r2SCAN+rVV10 gives Ni₂MnSe₃ (No. 193) a total magnetic moment per atom of 0.00 μB per atom. r2SCAN+U gives Tl₃FeF₆ (No. 225) a total magnetic moment per atom of 0.00 μB per atom. r2SCAN predicts that MgTa₄C₅ (No. 139) has a total magnetic moment per atom of 0.00 μB per atom. r2SCAN predicts that Na2LiSiH7 (C2/m) has a total magnetic moment per atom of 0.00 μB per atom. r2SCAN gives Fe₂Hg₃Se₂ (No. 139) a total magnetic moment per atom of 0.00 μB per atom. r2SCAN predicts that ThZr₂O₆ (No. 15) has a total magnetic moment per atom of 0.00 μB per atom. r2SCAN+rVV10 gives ZrBrCl₂ (No. 59) a total magnetic moment per atom of 0.00 μB per atom. r2SCAN+U gives iron oxyfluoride (FeOF) (No. 31) a total magnetic moment per atom of 0.00 μB per atom. r2SCAN gives yttrium metaborate (YB₃O₆) (No. 146) a total magnetic moment per atom of 0.00 μB per atom. PBE gives Ti₂Ir₆B (No. 225) a total magnetic moment per atom of 0.00 μB per atom. PBE gives Li2CaGe (Fm-3m) a total magnetic moment per atom of 0.00 μB per atom. PBE gives K2MgTe2 (Ibam) a total magnetic moment per atom of 0.00 μB per atom.